First-principles data

Within r²SCAN, In2BaTe4 [No. 66] is found to have a calculated energy gap of 1.32 eV.
Cs2GeCl6 [Fm-3m] was studied in HSE, where its calculated energy gap equals 3.46 eV.
Within HSE, WTeO5 [No. 4] is found to have a calculated energy gap of 3.60 eV.
Within HSE, SnSe2O6 [No. 14] is found to have a calculated energy gap of 4.95 eV.
PdBa2H4 [No. 139] was studied in r²SCAN, where its calculated energy gap equals 0.00 eV.
Within HSE, ScYCCl2 [No. 160] is found to have a calculated energy gap of 1.68 eV.
Within HSE, GeBrF [No. 62] is found to have a calculated energy gap of 3.11 eV.
RbNaBe2F6 [P1] was studied in HSE, where its calculated energy gap equals 9.50 eV.
Within HSE, LiBH4 [No. 82] is found to have a calculated energy gap of 7.21 eV.
Sn2Pb3K3SiH3 [No. 157] was studied in HSE, where its calculated energy gap equals 0.43 eV.
Within r²SCAN, Sn3Ca2O8 [No. 12] is found to have a calculated energy gap of 3.28 eV.
Be2CuBTe4 [No. 82] was studied in HSE, where its calculated energy gap equals 1.77 eV.
KCrSbO6 [P21/m] was studied in HSE, where its calculated energy gap equals 3.84 eV.
Within HSE, SnRa2O4 [No. 139] is found to have a calculated energy gap of 3.89 eV.
Within HSE, MgS2C2N2 [No. 12] is found to have a calculated energy gap of 5.03 eV.
β-NaN3 was studied in HSE, where its calculated energy gap equals 5.35 eV.